{"compound": "triclinic GaSiGe2", "space_group": "P-1, #2", "method": "DFT-LDA", "energy relative to the P2 order [meV/atom]": -8.382}
{"compound": "orthorhombic ZrHfSiO6", "space_group": "P222_1, #17", "system": "P2221 order with 100% unlike pairs", "method": "HSE06 hybrid DFT", "remark": "doubtful: it includes the strain energy of another functional's geometry", "energy relative to the P2 order [meV/atom]": 0.019}